Calculated properties

rev-vdW-DF2 gives a Pt substitutional on Au in Au3Ni2Ti3 [P-62m] (1-in-9 replacement) (remark: doubtful: it includes the strain energy of another functional's geometry) a substitution energy of -0.80 eV.
PET-OMat-S (machine-learned potential) predicts that a Pb substitutional on Sr in BiAuSr2O6 [C2/m] (1-in-10 replacement) has a substitution energy of 3.91 eV.
DFT (r2SCAN) predicts that a Zr substitutional on Ta (next to 4 Ta and 4 W) in W3Ta4 [R-3m] (1-in-16 replacement) has a substitution energy of 0.81 eV.
DFT-PBEsol gives an Au substitutional on Hg in HgTlAsS3 [Cmce] (1-in-4 replacement) (remark: doubtful) a substitution energy of 0.93 eV.
DFT (r2SCAN) predicts that an Al substitutional on Rh in Bi2Rh3S2 [R-3m] (1-in-12 replacement) has a substitution energy of 0.14 eV.
hybrid DFT (HSE06) predicts that a Sb substitutional on Te in ordered MgSe0.5Te0.5 [P4/mmm] (1-in-8 replacement) (remark: doubtful: it includes the strain energy of another functional's geometry) has a substitution energy of 2.50 eV.
DFT-PBEsol gives an In substitutional on Bi in BiZr2As [P6_3/mmc] (1-in-8 replacement) a substitution energy of 1.15 eV.
rVV10 gives a S substitutional on P in AsP [R-3m] (1-in-26 replacement) a substitution energy of 0.44 eV.
DFT-PBEsol gives a Cd substitutional on Ni (4-fold site) in Ni2Co3CuS8 [R3m] (1-in-4 replacement) a substitution energy of 0.72 eV.
DFT (r2SCAN) gives Nb substituting for Ni in L12 MnNi3 [Pm-3m] (1 in 24) a substitution energy of 0.51 eV.
hybrid DFT (HSE06) gives Bi substituting for As (site 1 of 3) in Ga5PAs3Sb [R3m] (1 in 12) (remark: doubtful: it includes the strain energy of another functional's geometry) a substitution energy of 1.22 eV.
DFT-PBEsol predicts that Ag substituting for In in InTe [Fm-3m] (1 in 16) has a substitution energy of 0.24 eV.
rev-vdW-DF2 predicts that an As substitutional on Se (site 1 of 5) in W3TaSe5Te3 [P3m1] (1-in-15 replacement) (remark: doubtful: it includes the strain energy of another functional's geometry) has a substitution energy of 1.35 eV.
PET-OMat-S (machine-learned potential) gives a Sn substitutional on Y in Y2C3N6 [C2/m] (1-in-6 replacement) a substitution energy of 6.20 eV.
rev-vdW-DF2 gives a Ga substitutional on Al in AlCoRuHf [F-43m] (1-in-8 replacement) (remark: doubtful: it includes the strain energy of another functional's geometry) a substitution energy of 0.47 eV.
optB88-vdW predicts that a Ta substitutional on Zr in TiWZr2Te8 [P-1] (1-in-6 replacement) (remark: doubtful: it includes the strain energy of another functional's geometry) has a substitution energy of 1.65 eV.
hybrid DFT (HSE06) gives a Hg substitutional on Ga in GaCu3Mg2 [P6_3/mmc] (1-in-6 replacement) (remark: doubtful: it includes the strain energy of another functional's geometry) a substitution energy of 0.76 eV.
PET-MAD-S 1.6 (machine-learned potential) gives an Al substitutional on Ge (site 2 of 5) in Ge5Si [P2_1] (1-in-20 replacement) a substitution energy of 0.23 eV.
hybrid DFT (HSE06) predicts that Ge substituting for Sn (site 2 of 3) in La2PdCu3Sn4 [C222] (1 in 12) has a substitution energy of 0.12 eV.
DFT (r2SCAN) gives an I substitutional on Cl (next to 6 Cs) in Ag2Cs3Cl3Br2 [Fmmm] (1-in-9 replacement) a substitution energy of 0.58 eV.
SevenNet-0 (machine-learned potential) gives Ta substituting for Sn in MnCo2Sn [Fm-3m] (1 in 8) a substitution energy of -0.94 eV.
DFT-PBEsol gives a B substitutional on C in Hf3CSb [Cmcm] (1-in-6 replacement) a substitution energy of 0.69 eV.
LAK predicts that a Hf substitutional on In in AlInMgTe4 [I-4] (1-in-5 replacement) (remark: doubtful: it includes the strain energy of another functional's geometry) has a substitution energy of 0.61 eV.
hybrid DFT (HSE06) predicts that a Cd substitutional on Zn (site 3 of 3) in AlZn7 [P-6m2] (1-in-21 replacement) (remark: doubtful: it includes the strain energy of another functional's geometry) has a substitution energy of 0.25 eV.
DFT (r2SCAN) predicts that a Pt substitutional on Ru (next to 6 Ru and 8 Ti) in Ru3Ti2Sc [P4/mmm] (1-in-12 replacement) has a substitution energy of -0.76 eV.
MACE-MPA-0 (machine-learned potential) predicts that Ca substituting for Zn in ilmenite-type ZnSnO3 [R-3] (1 in 8) has a substitution energy of -3.45 eV.
DFT-PBEsol gives a Cu substitutional on Mg in SnMgSb2 [I-42d] (1-in-10 replacement) a substitution energy of 1.08 eV.
MACE-MPA-0+D3(BJ) (machine-learned potential) gives As substituting for Se in tetradymite-type Sb2SeTe2 [R-3m] (1 in 13) a substitution energy of 0.94 eV.
hybrid DFT (HSE06) gives Nb substituting for Zr (site 3 of 3) in HfZr5N5 [P-1] (1 in 15) a substitution energy of 1.16 eV.
N12 predicts that a Sn substitutional on Bi (site 2 of 2) in GeBi4Se7 [P-3m1] (1-in-12 replacement) (remark: doubtful: it includes the strain energy of another functional's geometry) has a substitution energy of 0.34 eV.
DFT-PBEsol gives a S substitutional on Cl (2-fold site) in H8CdCuO4Cl4 [P-1] (1-in-12 replacement) a substitution energy of 2.29 eV.
r²SCAN+D3(BJ)-ATM predicts that a Si substitutional on As (site 1 of 3) in Al5NAs3Sb [Cm] (1-in-18 replacement) (remark: doubtful: it includes the strain energy of another functional's geometry) has a substitution energy of 1.90 eV.